Simulation summary

* rearranged form of amorphous Si3N4 with NH2 and NH, after replacing 0.9 NH2 per nm² by Cl, reaction NH2(surface) + HCl(g) → Cl(surface) + NH3(g), 1.16 nm² cell: HSE06//r2SCAN+rVV10 (remark: not checked against measurements; its edge-sharing tetrahedra may be unusually reactive; one patch of a glass that a learned potential made) mean reaction energy (from zero up to this coverage) -0.57 eV
* rearranged fluorinated m-HfO2(-111) with surface F, after 3.1 O/nm² are each replaced by 2 F, reaction O(surface) + F2(g) → 2 F(surface) + 1/2 O2(g), surface area of 1.31 nm² per cell: HSE06//r2SCAN+rVV10 (remark: not checked against measurements; a rebuilt layer, which a real surface needn't reach) mean reaction energy (from zero up to this coverage) -4.42 eV
* clean Al(110) surface after uptake of 13.3 S atoms/nm², reaction S(g) → S(surface), surface area of 0.90 nm² per cell: r2SCAN+rVV10 (remark: this method missed its lab check; a rebuilt layer, which a real surface needn't reach) mean reaction energy (from zero up to this coverage) -5.12 eV
* pristine rutile TiO2(110) after substitution of 2 Cl for each of 2.6 O/nm², reaction O(surface) + Cl2(g) → 2 Cl(surface) + 1/2 O2(g), surface area of 1.15 nm² per cell: r2SCAN+rVV10 (remark: not checked against measurements; a rebuilt layer, which a real surface needn't reach; sensitive to the slab's thickness) mean reaction energy (from zero up to this coverage) -0.54 eV
* α-cristobalite SiO2(101) featuring 4.9 non-geminal silanols per nm², after Cl-for-OH exchange of 4.9 per nm², reaction OH(surface) + HCl(g) → Cl(surface) + H2O(g), surface area of 1.63 nm² per cell: rev-vdW-DF2//r2SCAN+rVV10 (remark: not checked against measurements) mean reaction energy (from zero up to this coverage) 0.17 eV, mean reaction energy (from 3.7 per nm² up to this coverage) 0.18 eV
* initially bare Mo(100), after adsorbing 20.2 F per nm², reaction 1/2 F2(g) → F(surface), 0.79 nm² cell: r2SCAN+rVV10 (remark: this method missed its lab check; a rebuilt layer, which a real surface needn't reach; r2SCAN+rVV10's magnetism here may be an artefact) mean reaction energy (from zero up to this coverage) -3.95 eV, mean reaction energy (from 15.2 per nm² up to this coverage) -3.09 eV
* wurtzite ZnO(10-10) slab with 8.9 hydrogen atoms adsorbed per square nanometer of its initially bare face, reaction 1/2 H2(g) → H(surface), surface area of 1.34 nm² per cell: r2SCAN+rVV10 (remark: not checked against measurements) mean reaction energy (from zero up to this coverage) -0.32 eV, mean reaction energy (from 6.0 per nm² up to this coverage) -0.48 eV
* clean Ni(100) surface after uptake of 4.2 N atoms/nm², reaction NH3(g) → N(surface) + 3/2 H2(g), surface area of 0.96 nm² per cell: r2SCAN+rVV10 (remark: this method missed its lab check; its electronic state is in doubt) mean reaction energy (from zero up to this coverage) -0.19 eV
* O adsorbed on clean diamond C(100)-2×1 with unbuckled dimers, 4.0 atoms/nm², reaction 1/2 O2(g) → O(surface), surface area of 1.01 nm² per cell: RPBE//r2SCAN+rVV10 (remark: r2SCAN+rVV10 missed its lab check on metals; a rebuilt layer, which a real surface needn't reach; its electronic state is in doubt; r2SCAN+rVV10's magnetism here may be an artefact) mean reaction energy (from zero up to this coverage) -2.56 eV, mean reaction energy (from 1.0 per nm² up to this coverage) -2.78 eV
* Si0.5Ge0.5(100)-(2×1), with one Cl on each dimer atom, after adsorbing 19.6 O per nm², reaction O(g) → O(surface), 1.23 nm² cell: rev-vdW-DF2//r2SCAN+rVV10 (remark: r2SCAN+rVV10 missed its lab check on metals; a rebuilt layer, which a real surface needn't reach; one random arrangement of the alloy) mean reaction energy (from zero up to this coverage) -6.84 eV
* initially bare InP(110), after adsorbing 10.9 H per nm², reaction 1/2 H2(g) → H(surface), 1.47 nm² cell: r2SCAN+rVV10 (remark: this method missed its lab check on metals; a rebuilt layer, which a real surface needn't reach) mean reaction energy (from zero up to this coverage) -0.08 eV, mean reaction energy (from 8.2 per nm² up to this coverage) 0.38 eV
* silicon (110), monolayer hydrogen-terminated (one H per top Si atom), after 9.6 H per nm² are replaced by chlorine, reaction H(surface) + 1/2 Cl2(g) → Cl(surface) + 1/2 H2(g), surface area of 1.25 nm² per cell: HSE06//r2SCAN+rVV10 (remark: r2SCAN+rVV10 missed its lab check on metals) mean reaction energy (from zero up to this coverage) -1.35 eV
* clean Cu(100) surface after uptake of 1.0 N atoms/nm², reaction 1/2 N2(g) → N(surface), surface area of 1.01 nm² per cell: r2SCAN+rVV10 (remark: this method missed its lab check) mean reaction energy (from zero up to this coverage) 0.18 eV
* clean Ru(0001) surface after uptake of 4.0 F atoms/nm², reaction F(g) → F(surface), surface area of 0.76 nm² per cell: rev-vdW-DF2//r2SCAN+rVV10 (remark: r2SCAN+rVV10 missed its lab check) mean reaction energy (from zero up to this coverage) -4.27 eV
* formerly bare MgO(100) after exchanging 5.7 O per nm² for Br at 2 Br per O, reaction O(surface) + 2 HBr(g) → 2 Br(surface) + H2O(g), surface area of 1.41 nm² per cell: rev-vdW-DF2//r2SCAN+rVV10 (remark: not checked against measurements; a rebuilt layer, which a real surface needn't reach) mean reaction energy (from zero up to this coverage) -0.69 eV, mean reaction energy (from 2.8 per nm² up to this coverage) -0.53 eV
* initially clean rutile SnO2(110) with 2.3 adsorbed HCl molecules per nm², reaction HCl(g) → HCl(surface, split or whole), surface area of 1.29 nm² per cell: rev-vdW-DF2//r2SCAN+rVV10 (remark: not checked against measurements; sensitive to the slab's thickness) mean reaction energy (from zero up to this coverage) -2.11 eV, mean reaction energy (from 1.6 per nm² up to this coverage) -2.03 eV
* pristine m-ZrO2(-111) after substitution of S for 5.3 O/nm², reaction O(surface) + 1/2 S2(g) → S(surface) + 1/2 O2(g), surface area of 1.33 nm² per cell: RPBE//r2SCAN+rVV10 (remark: not checked against measurements) mean reaction energy (from zero up to this coverage) 1.88 eV
* initially clean NiAl(110) after adsorption of 17.3 F atoms per nm², reaction 1/2 F2(g) → F(surface), surface area of 0.92 nm² per cell: r2SCAN+rVV10 (remark: this method missed its lab check; a rebuilt layer, which a real surface needn't reach) mean reaction energy (from zero up to this coverage) -4.46 eV, mean reaction energy (from 13.0 per nm² up to this coverage) -4.42 eV
* initially bare TiN(100), after replacing 1.4 N per nm² by 2 O each, reaction N(surface) + O2(g) → 2 O(surface) + 1/2 N2(g), 0.71 nm² cell: r2SCAN+rVV10 (remark: not checked against measurements; a rebuilt layer, which a real surface needn't reach) mean reaction energy (from zero up to this coverage) -5.55 eV
* GaN(0001), with OH on three in four of the top Ga atoms and H2O on the rest, after replacing 1.0 OH per nm² by Cl, reaction OH(surface) + HCl(g) → Cl(surface) + H2O(g), 1.05 nm² cell: rev-vdW-DF2//r2SCAN+rVV10 (remark: not checked against measurements; the polar slab has an unscreened field; the starting surface has a lower form) mean reaction energy (from zero up to this coverage) -0.61 eV
* 1L-MoS2 after adsorption of 11.5 Cl/nm², reaction Cl(g) → Cl(surface), surface area of 1.40 nm² per cell: r2SCAN+rVV10 (remark: not checked against measurements; a rebuilt layer, which a real surface needn't reach) mean reaction energy (from zero up to this coverage) -1.35 eV
* rearranged variant of OH/a-InGaZnO4 after 1.7 Br-for-OH substitutions per nm², reaction OH(surface) + 1/2 Br2(g) → Br(surface) + 1/2 O2(g) + 1/2 H2(g), surface area of 1.16 nm² per cell: HSE06//r2SCAN+rVV10 (remark: not checked against measurements; one patch of a glass that a learned potential made) mean reaction energy (from zero up to this coverage) 1.14 eV
* O/Ge(100), coverage 9.4 O nm⁻², adsorbed on the clean p(2×2) buckled-dimer reconstruction, reaction 1/2 O2(g) → O(surface), surface area of 1.28 nm² per cell: RPBE//r2SCAN+rVV10 (remark: r2SCAN+rVV10 missed its lab check on metals; a rebuilt layer, which a real surface needn't reach) mean reaction energy (from zero up to this coverage) -2.37 eV, mean reaction energy (from 6.2 per nm² up to this coverage) -2.37 eV
* restructured clean β-Ga2O3(010) after O-to-F exchange of 2.9 O nm⁻² at 2 F per O removed, reaction O(surface) + 2 HF(g) → 2 F(surface) + H2O(g), surface area of 1.37 nm² per cell: RPBE//r2SCAN+rVV10 (remark: not checked against measurements; a rebuilt layer, which a real surface needn't reach) mean reaction energy (from zero up to this coverage) -1.10 eV, mean reaction energy (from 0.7 per nm² up to this coverage) -0.92 eV
* initially bare bixbyite In2O3(111), after adsorbing 20.3 H per nm², reaction H(g) → H(surface), 1.78 nm² cell: HSE06//r2SCAN+rVV10 (remark: not checked against measurements; a rebuilt layer, which a real surface needn't reach; electrons probably enter the slab's conduction band, so it's sensitive to the cell and method) mean reaction energy (from zero up to this coverage) -2.37 eV
* formerly bare AlN(10-10) after exchanging 2.2 N per nm² for Cl at 3 Cl per N, reaction N(surface) + 3/2 Cl2(g) → 3 Cl(surface) + 1/2 N2(g), surface area of 0.93 nm² per cell: HSE06//r2SCAN+rVV10 (remark: not checked against measurements) mean reaction energy (from zero up to this coverage) -6.45 eV
* clean Pd(110) surface after uptake of 14.0 Cl atoms/nm², reaction 1/2 Cl2(g) → Cl(surface), surface area of 0.86 nm² per cell: rev-vdW-DF2//r2SCAN+rVV10 (remark: r2SCAN+rVV10 missed its lab check; a rebuilt layer, which a real surface needn't reach; its electronic state is in doubt; r2SCAN+rVV10's magnetism here may be an artefact) mean reaction energy (from zero up to this coverage) -1.30 eV, mean reaction energy (from 9.3 per nm² up to this coverage) -0.83 eV
* clean Ir(111) surface after uptake of 7.9 N atoms/nm², reaction NH3(g) → N(surface) + 3/2 H2(g), surface area of 0.76 nm² per cell: r2SCAN+rVV10 (remark: this method missed its lab check) mean reaction energy (from zero up to this coverage) 1.10 eV
* initially bare GaAs(110), after adsorbing 13.3 Cl per nm², reaction 1/2 Cl2(g) → Cl(surface), 1.35 nm² cell: RPBE//r2SCAN+rVV10 (remark: r2SCAN+rVV10 missed its lab check on metals; a rebuilt layer, which a real surface needn't reach) mean reaction energy (from zero up to this coverage) -1.19 eV, mean reaction energy (from 11.8 per nm² up to this coverage) -0.81 eV